According to HSE06//r2SCAN+rVV10, the removal of one surface atom as CH(g) on diamond(100)-(2×1), with one H on each dimer atom, after adsorbing 1.0 O per nm² (1.01 nm² cell) (remark: not checked against measurements; a rebuilt layer, which a real surface needn't reach; an upper bound) has a lowest-energy removal cost among the sites examined, any ligands taken off the surface of 8.48 eV.

According to HSE06//r2SCAN+rVV10, the removal of one surface atom as H2O(g) on hydroxylated m-HfO2(001) (7.6 bridging OH/nm²) after adsorption of 0.9 HCl/nm² (surface area of 1.05 nm² per cell) (remark: not checked against measurements; an upper bound) has a lowest-energy removal cost among the sites examined, any ligands taken off the surface of 1.61 eV.

At the RPBE//r2SCAN+rVV10 level, the removal of one surface atom as GeCl2(g) on Ge(111), with one Cl on each top Ge atom, after adsorbing 4.8 Cl per nm² (1.25 nm² cell) (remark: not checked against measurements; a rebuilt layer, which a real surface needn't reach; an upper bound) shows a lowest-energy removal cost among the sites examined, any ligands taken off the surface of 0.32 eV.

At the HSE06//r2SCAN+rVV10 level, the removal of one surface atom as H2O(g) on fluorinated TiO2(anatase)(001), 4.7 nm⁻² terminal F, loaded with 1.6 nm⁻² HF (surface area of 1.28 nm² per cell) (remark: not checked against measurements; a rebuilt layer, which a real surface needn't reach; an upper bound) shows a lowest-energy removal cost among the sites examined, any ligands taken off the surface of 1.09 eV.

According to rev-vdW-DF2//r2SCAN+rVV10, the removal of one surface atom as Ti(g) on rearranged form of bare C54-TiSi2(001), after adsorbing 5.1 S per nm² (surface area of 1.57 nm² per cell) (remark: not checked against measurements; a rebuilt layer, which a real surface needn't reach; an upper bound) has a lowest-energy removal cost among the sites examined, any ligands taken off the surface of 6.90 eV.

According to rev-vdW-DF2//r2SCAN+rVV10, the removal of one surface atom as NbF3(g) on initially bare Nb(110), after adsorbing 26.1 F per nm² (0.92 nm² cell) (remark: not checked against measurements; a rebuilt layer, which a real surface needn't reach; an upper bound) has a lowest-energy removal cost among the sites examined, any ligands taken off the surface of 4.78 eV.

According to r2SCAN+rVV10, the removal of one surface atom as AuF3(g) on initially bare Au(111), after adsorbing 4.6 F per nm² (0.87 nm² cell) (remark: not checked against measurements; an upper bound) has a lowest-energy removal cost among the sites examined, any ligands taken off the surface of 4.47 eV.

At the rev-vdW-DF2//r2SCAN+rVV10 level, the removal of one surface atom as SiS(g) on initially unpassivated, dimerized silicon (100) in the buckled p(2×2) structure, after adsorbing 10.2 sulfur atoms per nm² (surface area of 1.18 nm² per cell) (remark: not checked against measurements; a rebuilt layer, which a real surface needn't reach; an upper bound) shows a lowest-energy removal cost among the sites examined, any ligands taken off the surface of 3.50 eV.

At the r2SCAN+rVV10 level, the removal of one surface atom as AgBr(g) on initially clean Ag(111) after adsorption of 6.9 Br atoms per nm² (surface area of 0.86 nm² per cell) (remark: not checked against measurements; a rebuilt layer, which a real surface needn't reach; an upper bound) shows a lowest-energy removal cost among the sites examined, any ligands taken off the surface of 2.32 eV.

At the HSE06//r2SCAN+rVV10 level, the removal of one surface atom as CCl4(g) on 4H-SiC(0001), with one H on each top Si atom, after replacing 6.1 H per nm² by Cl (0.98 nm² cell) (remark: not checked against measurements; an upper bound; on the hexagonally stacked one of this polytype's two terraces) shows a lowest-energy removal cost among the sites examined, any ligands taken off the surface of 14.51 eV.

At the RPBE//r2SCAN+rVV10 level, the removal of one surface atom as H2O(g) on structurally rearranged, initially clean (001) face of monoclinic ZrO2 that has adsorbed 11.2 HBr molecules per square nanometer (surface area of 1.07 nm² per cell) (remark: not checked against measurements; a rebuilt layer, which a real surface needn't reach; an upper bound) shows a lowest-energy removal cost among the sites examined, any ligands taken off the surface of 0.60 eV.

At the r2SCAN+rVV10 level, the removal of one surface atom as ZrCl4(g) on initially bare ZrN(100), after adsorbing 14.3 Cl per nm² (0.84 nm² cell) (remark: not checked against measurements; a rebuilt layer, which a real surface needn't reach; an upper bound; its electronic state is in doubt; the slab may be too thin; this coverage is unstable against its neighbours, or a lower structure was missed) shows a lowest-energy removal cost among the sites examined, any ligands taken off the surface of 1.80 eV.

According to rev-vdW-DF2//r2SCAN+rVV10, the removal of one surface atom as AlCl3(g) on hydroxylated α-Al2O3(0001), with 15.3 bridging OH per nm², after adsorbing 2.9 HCl per nm² (1.37 nm² cell) (remark: not checked against measurements; an upper bound) has a lowest-energy removal cost among the sites examined, any ligands taken off the surface of 3.81 eV.

At the rev-vdW-DF2//r2SCAN+rVV10 level, the removal of one surface atom as RhCl3(g) on initially clean Rh(111) after adsorption of 12.1 Cl atoms per nm² (surface area of 0.75 nm² per cell) (remark: not checked against measurements; a rebuilt layer, which a real surface needn't reach; an upper bound; r2SCAN+rVV10's magnetism here may be an artefact) shows a lowest-energy removal cost among the sites examined, any ligands taken off the surface of 2.68 eV.

According to rev-vdW-DF2//r2SCAN+rVV10, the removal of one surface atom as GeH4(g) on initially bare Si0.5Ge0.5(100), with buckled dimers (p(2×2)), after adsorbing 3.3 H per nm² (1.23 nm² cell) (remark: not checked against measurements; an upper bound; one random arrangement of the alloy) has a lowest-energy removal cost among the sites examined, any ligands taken off the surface of 4.29 eV.

According to RPBE//r2SCAN+rVV10, the removal of one surface atom as NH3(g) on AlN(0001) with 0.75 ML F (relative to top-layer Al) and 4.0 HF nm⁻² adsorbed (surface area of 1.00 nm² per cell) (remark: not checked against measurements; a rebuilt layer, which a real surface needn't reach; an upper bound; the polar slab has an unscreened field) has a lowest-energy removal cost among the sites examined, any ligands taken off the surface of 1.87 eV.

At the r2SCAN+rVV10 level, the removal of one surface atom as GaH3(g) on initially unpassivated GaAs(110) with hydrogen adsorbed to an areal density of 17.7 atoms/nm² (surface area of 1.35 nm² per cell) (remark: not checked against measurements; a rebuilt layer, which a real surface needn't reach; an upper bound) shows a lowest-energy removal cost among the sites examined, any ligands taken off the surface of 2.81 eV.

At the RPBE//r2SCAN+rVV10 level, the removal of one surface atom as Co(g) on initially bare Co(0001), after adsorbing 19.0 Cl per nm² (0.63 nm² cell) (remark: not checked against measurements; a lower structure may exist; a rebuilt layer, which a real surface needn't reach; an upper bound; its electronic state is in doubt; may include the layer's own relaxation) shows a lowest-energy removal cost among the sites examined, any ligands taken off the surface of 3.90 eV.

According to RPBE//r2SCAN+rVV10, the removal of one surface atom as H2O(g) on OH-terminated amorphous Ta2O5 (restructured, HCl uptake of 3.1 molecules nm⁻²) (surface area of 1.27 nm² per cell) (remark: not checked against measurements; an upper bound; one patch of a glass that a learned potential made; the starting surface has a lower form) has a lowest-energy removal cost among the sites examined, any ligands taken off the surface of 0.40 eV.

According to HSE06//r2SCAN+rVV10, the removal of one surface atom as NH3(g) on rearranged form of bare β-Si3N4(0001), after adsorbing 18.7 H per nm² (1.50 nm² cell) (remark: not checked against measurements; a rebuilt layer, which a real surface needn't reach; an upper bound) has a lowest-energy removal cost among the sites examined, any ligands taken off the surface of 1.43 eV.

At the HSE06//r2SCAN+rVV10 level, the removal of one surface atom as LaCl3(g) on hexagonal La2O3(0001), initially bare, with 5.8 O per nm² each replaced by 2 Cl (surface area of 1.20 nm² per cell) (remark: not checked against measurements; a rebuilt layer, which a real surface needn't reach; an upper bound) shows a lowest-energy removal cost among the sites examined, any ligands taken off the surface of 5.16 eV.